| crystal | symmetry | system | method | remark | result |
|---|---|---|---|---|---|
| Ti₃InC | Cmcm, no. 63 | spin polarisation off | DFT (r2SCAN) | - | density 5.81 g/cm3; atomization energy per atom 5.42 eV/atom; electronic density of states at the Fermi level N(E_F) 0.721 per eV per atom |
| CsZn₄(BO₃)₃ | P2/c, no. 13 | - | hybrid DFT (HSE06) | - | calculated VBM–CBM gap 4.83 eV |
| Li7Mn16O32 | P1 | - | r2SCAN+U | - | average volume per atom 10.2 A^3/atom |
| GeS₃(001) | P2₁/m, no. 11 | - | band alignment in G0W0 (on r2SCAN's bands) | - | G0W0 ionization potential 5.70 eV; electron affinity from one-shot GW 4.23 eV; height of the G0W0 conduction band minimum above the proton reduction level at pH 7 -0.21 eV; depth of the G₀W₀ valence band maximum below the water oxidation level at pH 7 0.45 eV; lower of the G0W0 driving forces for HER and OER on the most stable facet at pH 7 -0.21 eV |
| V₄GaC₃ | P6₃/mmc, no. 194 | dilute As solute | DFT (PBEsol) | - | C-site substitutional solution enthalpy of As 3.17 eV; E_sol(As_C) at the solubility limit 3.67 eV; ΔV per As-for-C substitution 12.6 Å³ |
| ZrTa₃C₄ | Pm3̄m, no. 221 | - | DFT (r2SCAN) | - | density 12.29 g/cm3; energy above the convex hull of competing phases 25 meV per atom; atomization energy per atom 8.27 eV/atom; electronic density of states at the Fermi level N(E_F) 0.28 per eV per atom |
| BiIn₂Se₄I | Pnma, no. 62 | lithium in an interstitial position | a hydrogen-like model (on r2SCAN+rVV10's band mass) | a hydrogen-like estimate | depth of the defect donor level below the conduction band edge (DD-RSH-CAM functional) 0.01 eV; depth of the deepest CTL from the closest band edge (DD-RSH-CAM functional) 0.01 eV |
| Bi₇O₆F₉ | Aem2, no. 39 | - | DFT (r2SCAN) | - | average volume per atom 15.7 A^3/atom |
| Ga2TeSe2 | I41md | - | r2SCAN+rVV10 | - | density 4.99 g/cm3; energy above the convex hull of competing phases -10 meV per atom; atomization energy per atom 3.39 eV/atom |
| Zn₄SeS₃ | R3m, no. 160 | native zinc interstitial | r2SCAN, against HSE06's band edges | - | donor level below the CBM 0.71 eV; deepest defect level measured from the nearest band edge 0.71 eV |
| YZr2Ga | Cmcm | - | r2SCAN+rVV10 | - | formation energy from the elements -0.36 eV/atom |
| La₆MoO₁₂(0001) | R3̄, no. 148 | - | DFT (r2SCAN) | - | surface energy γ 0.68 J m-2 |
| Fe2CoPt5 | P4/mmm | - | DFT (r2SCAN) | - | magnetic moment 1.33 Bohr magnetons per atom |
| Y₂₄Al₇IrO₄₈ | P1, no. 1 | - | hybrid DFT (HSE06) | - | calculated VBM–CBM gap 2.30 eV |
| Sc₆AsS₄ | Cmcm, no. 63 | - | DFT (r2SCAN) | - | γ (most stable face and termination) 0.79 J m-2; WF of the most easily formed facet in its most stable termination 3.00 eV |
| NdGaTe₂ | P2₁/m, no. 11 | - | r2SCAN+rVV10 | - | density 6.90 g/cm3; energy above the convex hull of competing phases 23 meV per atom |
| Pd₂SnTe(0001) | P6̄m2, no. 187 | - | r2SCAN+rVV10 | - | WF 5.20 eV |
| NaNbO₃ (sodium niobate) | Pna2₁, no. 33 | - | DFT (r2SCAN) | - | magnetic moment 0.00 Bohr magnetons per atom |
| Ni4Cu2GeSi | P4/mmm | - | DFT (r2SCAN) | - | average volume per atom 11.1 A^3/atom |
| Tl₄HgI₆ (tetrathallium mercury hexaiodide) | P4/mnc, no. 128 | - | hybrid DFT (HSE06) | - | calculated direct band gap 1.79 eV; calculated energy gap including spin-orbit interaction 1.69 eV |
| Ca3CTe | Pm-3m | - | DFT (r2SCAN) | - | elastic shear modulus 41 GPa; Young's modulus 96 GPa |
| antiperovskite Lu₃InN(211) | - | - | DFT (r2SCAN) | - | WF 3.03 eV |
| TaW3B4 | Pmm2 | - | DFT (r2SCAN) | - | formation energy from the elements -0.50 eV/atom |
| zinc-blende BeS | F-43m | - | hybrid DFT (HSE06) | - | magnetic moment 0.00 Bohr magnetons per atom |